Calculated properties

1. VPt3 (space group Pm-3m): DFT-PBE compression modulus 240 GPa
2. tetragonal TiNdKO4 (space group P4/nmm, #129): r²SCAN+rVV10 compression modulus 111 GPa
3. orthorhombic Mo2VC2 (space group Pnma, #62): DFT-r2SCAN compression modulus 285 GPa
4. monoclinic Pb2CuB2O6 (space group C2/m, #12): r²SCAN+rVV10 compression modulus 79 GPa